Computed values

Q: What does PBE+D3(BJ) give for VPtS4 (P2/m)?
A: The volume is 17.4 Å³ per atom.

Q: What does PBE give for InAlSb2 (R3m) (-1% uniaxial strain along [0001])?
A: The volume is 32.9 Å³ per atom.